Computed values

According to HSE06+D3, C5H10N10O2 [P-1] (at 0.5 GPa) (remark: doubtful) has an electron effective mass m* of 5.53 mₑ.